When Au2 Cu1 P1 S4 (space group I-4, tetragonal) is calculated with PBEsol, the volume per atom is 19 Å³ per atom.